DFT results

With r²SCAN, we obtain for the neutral Te vacancy (V$_{\mathrm{Te}}$) in Sc$_{5}$Al$_{2}$Te$_{2}$ (Cmce) (Te-rich) an E$_{f}$ of 4.14 eV.

With r²SCAN, we obtain for the neutral Ag vacancy (V$_{\mathrm{Ag}}$) in BaAg (Pnma) (Ag-rich) an E$_{f}$ of 0.74 eV.

With r²SCAN, we obtain for the neutral B vacancy (V$_{\mathrm{B}}$) in ordered AgBSe$_{0.5}$S$_{1.5}$ (C2) (B-rich) an E$_{f}$ of 2.24 eV.

With r2SCAN+rVV10, we obtain for the neutral Sr vacancy (V$_{\mathrm{Sr}}$) in Sr$_{5}$Bi$_{2}$O$_{2}$ (P4/mmm) (site 4i at 0 0.5 0.28, Sr-rich) an E$_{f}$ of 3.52 eV.

With r²SCAN, we obtain for the neutral Sc vacancy (V$_{\mathrm{Sc}}$) in LaScSi (I4/mmm) (Sc-rich) an E$_{f}$ of 1.56 eV.

With r2SCAN+rVV10, we obtain for the neutral O vacancy (V$_{\mathrm{O}}$) in Ba$_{2}$Zn$_{2}$Bi$_{2}$O (P6$_{3}$/mmc) (O-rich) an E$_{f}$ of 4.15 eV.

Calculations on the neutral Cu vacancy (V$_{\mathrm{Cu}}$) in delafossite YCuO$_{2}$ (R-3m) (Cu-rich) with r²SCAN yield an E$_{f}$ of 1.64 eV.

With r²SCAN, we obtain for the neutral N vacancy (V$_{\mathrm{N}}$) in Y$_{2}$O$_{2}$(CN$_{2}$) (P-3m1) (N-rich) an E$_{f}$ of 3.94 eV.

With r²SCAN, we obtain for the neutral Sr vacancy (V$_{\mathrm{Sr}}$) in Sr(NO$_{3}$)$_{2}$ (Pa-3) (Sr-rich) an E$_{f}$ of 12.06 eV.

With r²SCAN, we obtain for a neutral Ag vacancy in Ag2HfF6 (P-62m) (Ag-rich) an E$_{f}$ of 1.55 eV.

Calculations on the neutral Pd vacancy (V$_{\mathrm{Pd}}$) in Pd$_{5}$SnP (P4/mmm) (site 1a at 0 0 0, Pd-rich) with r²SCAN yield an E$_{f}$ of 1.06 eV.

Calculations on the neutral Ag vacancy (V$_{\mathrm{Ag}}$) in AgZn$_{2}$AlSe$_{4}$ (I-42m) (Ag-rich) with r²SCAN yield an E$_{f}$ of 1.03 eV.

With r²SCAN, we obtain for the neutral vanadium vacancy (Vac$_{\mathrm{V}}$) in GaVO$_{4}$ (C2/m) (V-rich) an E$_{f}$ of 11.83 eV.

Calculations on the neutral Si vacancy (V$_{\mathrm{Si}}$) in La$_{2}$Si$_{2}$O$_{7}$ (P1) (site 1a at 0.46 0.87 0.05, Si-rich) with r²SCAN yield an E$_{f}$ of 11.69 eV.

With r²SCAN, we obtain for the neutral Ca vacancy (V$_{\mathrm{Ca}}$) in layered perovskite Ca$_{2}$Nb$_{2}$O$_{7}$ (P2$_{1}$) (site 2a at 0.23 0.42 0.41, Ca-rich) an E$_{f}$ of 9.48 eV.

Calculations on the neutral Zn vacancy (V$_{\mathrm{Zn}}$) in Zn$_{2}$SnO$_{4}$ (Cmmm) (Zn-rich) with r²SCAN (remark: Another defect let the crystal relax to a form that is 15 meV per atom lower, so the crystal is unstable at 0 K, and these numbers are for the undistorted form) yield an E$_{f}$ of 5.00 eV.

With r²SCAN, we obtain for the neutral Zr vacancy (V$_{\mathrm{Zr}}$) in ZrCo$_{3}$B$_{2}$ (R-3m) (site 3a at 0 0 0, Zr-rich) an E$_{f}$ of 4.02 eV.

Calculations on the neutral Mg vacancy (V$_{\mathrm{Mg}}$) in Ag$_{2}$MgSnS$_{4}$ (P-42m) (Mg-rich) with r²SCAN yield an E$_{f}$ of 4.88 eV.

Calculations on the neutral Sr vacancy (V$_{\mathrm{Sr}}$) in SrPdIn$_{4}$ (Cmcm) (Sr-rich) with r²SCAN yield an E$_{f}$ of 2.69 eV.

With r²SCAN, we obtain for the neutral Sr vacancy (V$_{\mathrm{Sr}}$) in ordered Ba$_{0.5}$Sr$_{0.5}$Zn$_{2}$ (Immm) (Sr-rich) an E$_{f}$ of 2.59 eV.

With r²SCAN, we obtain for the neutral La vacancy (V$_{\mathrm{La}}$) in LaYCu$_{2}$O$_{2}$Te$_{2}$ (P4mm) (La-rich) an E$_{f}$ of 6.63 eV.

With r²SCAN, we obtain for a neutral Ta vacancy in Mg3Ta2O8 (Cmce) (Ta-rich) an E$_{f}$ of 14.53 eV.

Calculations on the neutral La vacancy (V$_{\mathrm{La}}$) in La$_{3}$BiO$_{6}$ (R-3) (La-rich) with r²SCAN yield an E$_{f}$ of 8.98 eV.

With r²SCAN, we obtain for the neutral Hf vacancy (V$_{\mathrm{Hf}}$) in ordered Hf$_{0.5}$Ti$_{0.5}$N (I4$_{1}$/amd) (Hf-rich) an E$_{f}$ of 2.33 eV.